Computed values

HSE predicts that Rh incorporated on the Cd sublattice (Rh$_{\mathrm{Cd}}$) in wurtzite CdS [P6$_{3}$mc, no. 186] has a lowest stable charge of 0.00 e. DD-RSH-CAM gives Li on Ge's site in diamond-cubic Ge [Fd-3m] (remark: a further charge may be stable; a charge may not be stable; this method missed its lab check) a lowest stable charge of -3 e. DD-RSH-CAM predicts that Sb incorporated on the S sublattice (Sb$_{\mathrm{S}}$) in ordered GeSe$_{0.25}$S$_{0.75}$ [P$\bar{1}$, no. 2] (atomically ordered alloy, substitution at the 2i Wyckoff site, 3 neighbouring Ge atoms, average site–Ge distance 2.44 Å) (remark: a further charge may be stable; this method missed its lab check) has a lowest stable charge of -1 e. HSE predicts that Gd on Si's site in HfSiO4 [I41/amd] (remark: not checked against measurements) has a lowest stable charge of -1 e. DD-RSH-CAM predicts that Cr incorporated on the Cd sublattice (Cr$_{\mathrm{Cd}}$) in ordered Mg$_{0.75}$Cd$_{0.25}$Te [P$\bar{4}$3m, no. 215] (alloy with an ordered atomic arrangement) (remark: this method missed its lab check) has a lowest stable charge of -1 e. r2SCAN with HSE06 band edges gives Pt substituting for Dy in cubic Dy2O3 [Ia-3] (at the 24d position, 6 × O at ⟨d⟩ = 2.28 Å) a lowest stable charge of -3 e. r2SCAN with HSE06 band edges gives Ru incorporated on the Al sublattice (Ru$_{\mathrm{Al}}$) in ordered In$_{0.25}$Al$_{0.75}$As [P$\bar{4}$3m, no. 215] (alloy with an ordered atomic arrangement) (remark: a charge may not be stable) a lowest stable charge of -2 e. HSE predicts that Au in an interstitial position (Au$_{\mathrm{i}}$) in ordered Sc$_{0.125}$Al$_{0.875}$N [Cm, no. 8] (alloy with an ordered atomic arrangement) (remark: a lower state may be missing; a charge may not be stable; this method missed its lab check) has a lowest stable charge of -3 e. HSE predicts that Br on O's site in rhombohedral YOF [R-3m] (remark: the carriers may be the host's own; a charge may not be stable; a further charge may be stable; this method missed its lab check) has a lowest stable charge of -1 e. DD-RSH-CAM gives interstitial K in zinc-blende BP [F-43m] (remark: a lower state may be missing; a charge may not be stable; the carriers may be the host's own; a further charge may be stable; this method missed its lab check) a lowest stable charge of 0.00 e. HSE predicts that Ta incorporated on the Al sublattice (Ta$_{\mathrm{Al}}$) in luzonite Ga$_{0.75}$Al$_{0.25}$As [P$\bar{4}$3m, no. 215] (alloy with an ordered atomic arrangement) has a lowest stable charge of 0.00 e. r2SCAN+rVV10 with HSE06 band edges gives Nb on As's site in As2Se3 [C2/m] (on the 4i site with 6 Se neighbours at a mean 2.68 Å) (remark: a charge may not be stable; this method missed its lab check) a lowest stable charge of -2 e. HSE gives Ti in an interstitial position (Ti$_{\mathrm{i}}$) in ordered Mg$_{0.25}$Zn$_{0.75}$Se [P$\bar{4}$3m, no. 215] (alloy with an ordered atomic arrangement) (remark: a lower state may be missing; a further charge may be stable; this method missed its lab check) a lowest stable charge of 0.00 e. r2SCAN with HSE06 band edges predicts that Fe on Al's site in InAlP2 [P-4m2] (remark: a charge may not be stable; this method missed its lab check) has a lowest stable charge of -2 e. r2SCAN with HSE06 band edges predicts that P incorporated on the O sublattice (P$_{\mathrm{O}}$) in ordered Mg$_{0.5}$Zn$_{0.5}$O [Pmc2$_{1}$, no. 26] (ordered alloy, Wyckoff position 2a, neighbors: 2 Mg + 2 Zn, mean distance 1.98 Å) (remark: a further charge may be stable; this method missed its lab check) has a lowest stable charge of -1 e. r2SCAN with HSE06 band edges predicts that interstitial P in ZrSiO4 [I41/amd] (remark: a lower state may be missing) has a lowest stable charge of -3 e.